Computed values

Q: What does r²SCAN + T-matrix and Boltzmann transport give for P on the B site (P_B) in c-BN (q = +2, without phonon-carrier scattering) (remark: this method missed its lab check on dopants that give free carriers; the defect's scattering is probably a little low)?
A: The lattice thermal conductivity at 300 K (1e17 defects/cm³) is 814 W/(m K), the lattice thermal conductivity at 300 K (1e18 defects/cm³) is 805 W/(m K), the lattice thermal conductivity at 300 K (1e19 defects/cm³) is 739 W/(m K), the lattice thermal conductivity at 300 K (1e20 defects/cm³) is 494 W/(m K) and the lattice thermal conductivity at 300 K (1e21 defects/cm³) is 225 W/(m K).

Task: estimate the r²SCAN+rVV10 result for fluorinated α-Al2O3(0001), with 15.3 bridging F per nm², after adsorbing 4.4 HF per nm² (1.37 nm² cell) (remark: a rebuilt layer, which a real surface needn't reach).
Answer: mean Bader charge before the modification (lifted surface O bonded to 3 H of the added atoms) -1.73 e and mean Bader charge after the modification (lifted surface O bonded to 3 H of the added atoms) -1.22 e

Q: What does DFT (r2SCAN) give for an O atom (neighbours Ga at 1.92 Å (which has 5 O), Ga at 1.95 Å (3 O), In at 2.19 Å (5 O); 2.67 Å from the defect) at an O vacancy (charge +1; the missing O was bonded to 3 Ga; nearest metals Ga at 1.8 Å, Ga at 2.4 Å, Ga at 2.8 Å, Ga at 2.9 Å and Ga at 3.1 Å) in amorphous In-Ga-Zn oxide (In:Ga:Zn = 1:4:1) (remark: a learned potential made the glass; this form is never the stable one in HSE06)?
A: The net s spin on the atom (in its PAW sphere) is 0.006 electrons and the net p spin on the atom (in its PAW sphere) is 0.052 electrons.

Q: What does transition-state theory on r²SCAN+rVV10 give for the reaction AlMe3 → AlMe2* + Me* (AlMe3 = trimethylaluminium) at a full inhibitor layer of bis(dimethylamino)dimethylsilane (bound by SiMe2(NMe2)2 → SiC6H17N2* + ½ H2; 1.9 per nm²) on clean Ru(0001) (1.57 nm² supercell, gas pressure 10 Pa) (remark: not checked against measurements; from a constrained structure, not a true saddle; the inhibitors move aside, over an unknown barrier; the product can fall back, so it assumes a further step that takes 1 s; the top may be a constrained point on the way into the layer; with estimated vibrations)?
A: The log10 of the net rate per site in s⁻¹, ignoring competing reactions (150 °C) is -0.9, the log10 of the net rate per site in s⁻¹, ignoring competing reactions (250 °C) is -3.3 and the log10 of the net rate per site in s⁻¹, ignoring competing reactions (350 °C) is -5.0.

Task: estimate the hybrid DFT (HSE06) result for a vacancy–P defect pair (V_Si–P_Si) in quartz (SiO2) (P3_221) (charge 0, spin 1/2, about C1 symmetry, nucleus: Si with 4 O at 1.60 to 1.61 Å, 4.16 Å from the atom with the most spin).
Answer: net spin on the atom (in its Voronoi cell) 0.000 electrons

Q: What does HSE06-D3(BJ)//r²SCAN+rVV10 give for the reaction Al(acac)2* + F* + Sn(acac)2(g) → Al(acac)3* + SnF(acac)(g) at a top Al atom (originally bonded to 5 F) on α-AlF3(01-12), five-coordinated site (1.92 nm² surface cell) (remark: not checked against measurements; a state may be metastable)?
A: The reaction energy of the ligand's uptake is 1.07 eV.

Q: What does DFT (r2SCAN) give for SiC (P6_3mc) (4H, tensile loading ∥ [10-10], uniaxial stress state)?
A: The transverse strain (perpendicular to the load and to [-12-10], at 15% tensile strain) is -1.1 %, the transverse strain (perpendicular to the load and to [-12-10], at 17.5% tensile strain) is -1.1 %, the transverse strain (perpendicular to the load and to [-12-10], at 18.8% tensile strain) is -1.1 % and the transverse strain (perpendicular to the load and to [-12-10], at 20% tensile strain) is -1.0 %.

Task: estimate the transition-state theory on r²SCAN+rVV10 result for MoCl5 adsorbed on a full inhibitor layer of benzenethiol (bound by PhSH → C6H5* + S* + ½ H2; 2.0 per nm²) on clean W(110) (1.48 nm² supercell, gas pressure 10 Pa) (remark: not checked against measurements; the inhibitors move aside, over an unknown barrier; with estimated vibrations).
Answer: log10 of the equilibrium fractional coverage by the intact molecule, ignoring reactions (400 °C) 0.0